When LiMgCdAlO4 in Pc is calculated with DFT-r2SCAN, the magnetic moment is 0.00 μB/atom.